First-principles data

We ran PBEsol ΔSCF on r2SCAN+rVV10 geometries on a Hf atom (in C10H12HfLaO3; bonded to 3 O, and to 2 O of the surface) of the adsorbed product of the step Hf-O-H* + LaCp3 → Hf-O-La(C5H5)2* + CpH (earlier: HfCl4 binds at O-H and loses Cl as HCl, then H2O replaces the grafted group's Cl with OH, releasing HCl (three times)) on α-cristobalite SiO2 (101) with silanol number αOH = 4.9 nm⁻² (single silanols) (θ = 0.61 nm⁻²) (remark: not checked against measurements; the product may have lower forms; less sure, as electrons probably drifted into a level that the hole pulls down; less sure for a transition metal in a compound) and found that its hafnium 4f7/2 core-electron binding energy shift (ΔCEBE) from Hf bonded to 4 Cl in gaseous HfCl4 is -1.74 eV.
When HI(ads) → H(ads) + I(ads) on Mo(110) at 10.7 nm⁻² O precoverage (surface cell area 1.12 nm²) is calculated with rev-vdW-DF2 (remark: this method missed its lab check on clean surfaces' barriers; the layer has a lower arrangement that the search missed; the saddle is mainly another motion than the bond's breaking), the activation energy from the adsorbed reactant is 0.30 eV.
We ran RPBE ΔSCF on r2SCAN+rVV10 geometries on a C atom (bonded to H, C and N, and to Ru of the surface; one of 2 alike) of intact adsorbed 1,3-dimethylimidazol-2-ylidene on pristine Ru(0001) (θ = 0.99 nm⁻²) (remark: its lab check passed, but had no case like this) and found that its C 1s binding energy (referenced to the Fermi level, calibrated to one measured line) is 285.26 eV.
We ran optB88-vdW//r2SCAN+rVV10 on the reaction Si-H* + SiMe3(NMe2) → Si-NMe2* + SiHMe3 (SiMe3(NMe2) = (dimethylamino)trimethylsilane) on hydrogen-terminated silicon (110) surface with one H atom on each topmost Si (1.25 nm² supercell) (remark: r2SCAN+rVV10 missed its lab check on barriers) and found that its transition-state energy relative to the adsorbed state is 2.28 eV and its ETS − E(separated reactants) is 1.67 eV.
When oxygen vacancy containing a single hydrogen atom, amorphous InGaZnO4, 270 K/ps cooling (H bound to In/Zn at 1.79/1.96 Å, q = 0, no O closer to H than the one at 2.50 Å) is calculated with r2SCAN (remark: a learned potential made the glass), the Bader charge on H is -0.44 e.
When a Ru interstitial defect (Ru(i)) in monoclinic HfO2 (P21/c) (charge +1, spin 1/2, about Ci symmetry, nucleus: O with 1 Ru at 2.06 Å and 3 Hf at 2.10 to 2.20 Å, 2.06 Å from the atom with the most spin, mean of 2 alike) is calculated with HSE06, the ¹⁷O principal hyperfine coupling constant (smallest in magnitude) is -0.39 MHz, the ¹⁷O principal hyperfine coupling constant (middle by magnitude) is 1.29 MHz, the principal component of A(¹⁷O) with the largest absolute value is -7.64 MHz and the core correction A1c to the ¹⁷O Fermi-contact hyperfine coupling is 0.71 MHz.
We ran r2SCAN+rVV10 on a short-circuited ZrN(111)/GaN(0001)/ZrN(111) capacitor with a wurtzite film and N-terminated electrodes (8 cation planes thick, rock-salt ZrN strained to fit the film, abrupt single-domain model, at the interface that the polarization points toward) (remark: not checked against measurements) and found that its distance between the film's outermost cation plane and the first electrode plane is 1.93 Å, its intralayer buckling of the electrode's 1st layer is 0.00 Å, its Bader charge summed over the near half of the electrode, per interface area is -4.92 e/nm², its average net Bader charge of the outermost N in the film is -1.61 e and its maximum vertical offset Δz of the film's N from its outermost cations (positive toward the electrode) is -0.65 Å.
We ran LAK on r2SCAN geometries on the metal atom (of those within 4 Å) whose 1s level changes most at an O vacancy (charge +2) in In-Ga-Zn oxide (amorphous, 2:1:1 metal atomic ratio) (remark: such values missed their lab check, which had only other elements; a learned potential made the glass; some sites include a lasting rearrangement of the glass) and found that its average magnitude of C_Q = e²qQ/h for ¹¹⁵In over 13 sites where the species is In is 297 MHz, its ¹¹⁵In nuclear quadrupole coupling constant C_Q (absolute value, minimum over 13 indium sites) is 163 MHz, its maximum magnitude of the ¹¹⁵In quadrupolar coupling constant C_Q over 13 In sites is 460 MHz, its site-to-site variation in the absolute ¹¹⁵In quadrupole coupling constant C_Q (1σ, 13 indium sites) is 102 MHz, its ¹¹⁵In C_Q magnitude (mean of the 6 sites with 4 O neighbors) is 319 MHz and its ¹¹⁵In C_Q magnitude (mean of the 5 sites with 5 O neighbors) is 293 MHz.
We ran PBEsol on the band of the scissor of NH2 bonded to two Si (one mode per cell) at the reacting site after the step N-MoCl4* + NH3 → N-MoCl3(NH2)* + HCl (earlier: MoCl5 binds at N-H and loses Cl as HCl; one surface proton had also moved) on β-Si3N4(0001) with 6.0 NH2 and 6.0 NH per nm² (1.5 nm² cell) (remark: not checked against measurements; the product may have lower forms) and found that its out-of-plane IR intensity per cell is 17 km/mol.
When thermal (plasma-free) ALD of Ir on Ir(111), Ir(CH2CHCH2)3 + CH3CH2OH chemistry (doses: 10 Pa for 2 s then 100 Pa for 10 s, with 5 s purges) is calculated with a mean-field microkinetic model on rev-vdW-DF2 (worse than guessing on published processes) (remark: this model missed its lab check; the precursor already loosens a ligand as it lands; the model has no sink for the precursor's carbon, so any that stays limits growth; no growth of Ir, with solid C favoured; that may be false, as this functional puts deposition too far uphill), the net growth per cycle (GPC) of Ir at 100 °C is 0.00 atoms/nm² and the net growth per cycle (GPC) of Ir at 200 °C is 0.042 atoms/nm².
We ran HSE06-D3(BJ)//r2SCAN+rVV10 on the reaction Hf* + F* + Al(CH3)3(g) → Hf(CH3)* + AlF(CH3)2(g) at a top Hf atom (originally bonded to 6 F) on HfF4 in amorphous form (1.39 nm² surface cell) (remark: not checked against measurements; one site of one small amorphous model) and found that its reaction energy of the ligand's uptake is 0.18 eV.
We ran B2GP-PLYP-D3(BJ)//ωB97X-D3(BJ) on the gas-phase dissociative electron attachment e⁻ + TiCpF → TiF + Cp⁻ (remark: not checked against measurements) and found that its thermodynamic threshold energy at 0 K is 2.69 eV.